Computed values

Q: What does BEEF-vdW give for Na4Zn2TiSnS2Se6 in Cm, #8 (remark: doubtful: it includes the strain energy of another functional's geometry)?
A: The energy of mixing from Na2ZnSnSSe3 and Na2ZnTiSSe3 in the Cm structure is 0.367 meV/atom.